{"formula": "Ni₂Cl₃Br", "sg": "C2/m", "case": "+2% biaxial strain in the (001) plane", "xc": "LDA", "remark": "doubtful", "conduction-band effective mass [m0]": 1.15}